Computed values

Q: What does ωB97M(2)//PBE0-D3(BJ) give for the gas-phase reaction InMe2Cl → InMe2 + Cl (remark: not checked against measurements)?
A: The bond dissociation enthalpy (BDE) at 298 K is 422.6 kJ/mol.

Task: estimate the r2SCAN-D4//PBE0-D3(BJ) result for the gas-phase reaction AlBr3(AsH3) → AlBr3 + AsH3 (remark: this method missed its lab check).
Answer: bond dissociation enthalpy (BDE) at 298 K 58.9 kJ/mol

Task: estimate the PBE0-D3(BJ) result for the gas-phase reaction TaF4(NEt2) → TaF4 + NEt2 (remark: not checked against measurements).
Answer: bond dissociation enthalpy (BDE) at 298 K 344.7 kJ/mol and reaction entropy at 298 K and 1 bar 190 J/(mol K)

Q: What does ωB97M-V//PBE0-D3(BJ) give for the gas-phase reaction Cu(hfac)2(AsH3) → Cu(hfac)2 + AsH3 (hfac: hexafluoroacetylacetonato) (remark: this method missed its lab check)?
A: The bond dissociation enthalpy (BDE) at 298 K is 21.6 kJ/mol, the reaction Gibbs free energy at 298 K and 1 bar is -11 kJ/mol, the reaction Gibbs free energy at 500 K and 1 bar is -37 kJ/mol and the reaction Gibbs free energy at 700 K and 1 bar is -62 kJ/mol.

Task: estimate the ωB97M-V//PBE0-D3(BJ) result for the gas-phase reaction HfCl3(acac) → HfCl2(acac) + Cl (acac: acetylacetonato) (remark: not checked against measurements).
Answer: bond dissociation enthalpy (BDE) at 298 K 431.8 kJ/mol, reaction Gibbs free energy at 298 K and 1 bar 395 kJ/mol, reaction Gibbs free energy at 500 K and 1 bar 369 kJ/mol and reaction Gibbs free energy at 700 K and 1 bar 342 kJ/mol

Q: What does PBE0-D3(BJ) give for the gas-phase reaction TaMeCl4 → TaMeCl3 + Cl?
A: The bond dissociation enthalpy (BDE) at 298 K is 373.2 kJ/mol and the reaction entropy at 298 K and 1 bar is 149 J/(mol K).

Task: estimate the r2SCAN-D4//PBE0-D3(BJ) result for the gas-phase reaction IrCp(C2H4)2 → IrCp(C2H4) + C2H4 (remark: not checked against measurements).
Answer: bond dissociation enthalpy (BDE) at 298 K 210.0 kJ/mol

Q: What does ωB97M(2)//PBE0-D3(BJ) give for the gas-phase reaction Ir(MeCp)(chd) → Ir(MeCp) + chd (chd: 1,3-cyclohexadiene) (remark: not checked against measurements)?
A: The bond dissociation enthalpy (BDE) at 298 K is 500.8 kJ/mol.

Task: estimate the PBE0-D3(BJ) result for the gas-phase reaction Pt(guan)2 → Pt(guan) + guan (guan: N,N'-diisopropyl-2-dimethylamidoguanidinato) (remark: not checked against measurements).
Answer: bond dissociation enthalpy (BDE) at 298 K 451.0 kJ/mol and reaction entropy at 298 K and 1 bar 253 J/(mol K)

Task: estimate the ωB97M(2)//PBE0-D3(BJ) result for the gas-phase reaction SbHMe2 → SbMe2 + H.
Answer: bond dissociation enthalpy (BDE) at 298 K 279.9 kJ/mol

Q: What does r2SCAN-D4//PBE0-D3(BJ) give for the gas-phase reaction AlHBr2 → AlHBr + Br (remark: not checked against measurements)?
A: The bond dissociation enthalpy (BDE) at 298 K is 413.8 kJ/mol.

Task: estimate the PBE0-D3(BJ) result for the gas-phase reaction ReCl4 → ReCl3 + Cl (remark: a ground state's spin is unsure).
Answer: bond dissociation enthalpy (BDE) at 298 K 313.9 kJ/mol and reaction entropy at 298 K and 1 bar 138 J/(mol K)

Q: What does PBE0-D3(BJ) give for the gas-phase reaction Sr(guan)2 → Sr(guan) + guan (guan: N,N'-diisopropyl-2-dimethylamidoguanidinato) (remark: not checked against measurements)?
A: The bond dissociation enthalpy (BDE) at 298 K is 378.7 kJ/mol and the reaction entropy at 298 K and 1 bar is 218 J/(mol K).

Task: estimate the ωB97M-V//PBE0-D3(BJ) result for the gas-phase reaction Mn(tfac)2 → Mn(tfac) + tfac (tfac: trifluoroacetylacetonato) (remark: not checked against measurements).
Answer: bond dissociation enthalpy (BDE) at 298 K 460.4 kJ/mol, reaction Gibbs free energy at 298 K and 1 bar 400 kJ/mol, reaction Gibbs free energy at 500 K and 1 bar 356 kJ/mol and reaction Gibbs free energy at 700 K and 1 bar 312 kJ/mol

Task: estimate the ωB97M(2)//PBE0-D3(BJ) result for the gas-phase reaction Ru(thd)2(CO)2 → Ru(thd)2(CO) + CO (thd: 2,2,6,6-tetramethyl-3,5-heptanedionato) (remark: this method missed its lab check).
Answer: bond dissociation enthalpy (BDE) at 298 K 179.8 kJ/mol

Q: What does PBE0-D3(BJ) give for the gas-phase reaction VOF3 → VOF2 + F?
A: The bond dissociation enthalpy (BDE) at 298 K is 468.7 kJ/mol and the reaction entropy at 298 K and 1 bar is 157 J/(mol K).